Task: estimate the r²SCAN molecular dynamics result for the recoil ejection of HfF4 from the surface of monoclinic HfO₂(1̄11), initially bare, with O replaced by 2 F at 5.3 per nm² (kick along the outward normal to the group HfF4 as a whole with ligands that it shared with its neighbours, which has 3 Hf-O, 1 Hf-F and 4 F-Hf bonds to the surface and whose Hf lies 1.86 Å below the highest atom, 1.31 nm² cell at 0 K, one trajectory after a recoil of 15.76 eV, the departing fragment being the kicked atoms with any ligands that hung on them, less any that have broken away) (remark: may be off, as the trajectory didn't conserve energy well).
Answer: m_sph of the departing fragment at t = 15.62 fs 0.00 μB, m_sph of the departing fragment at t = 34.13 fs 0.00 μB, m_sph of the departing fragment at t = 52.71 fs 0.00 μB, m_sph of the departing fragment at t = 76.64 fs 0.00 μB, m_sph of the departing fragment at t = 103.64 fs 0.00 μB and m_sph of the departing fragment at t = 133.47 fs 0.00 μB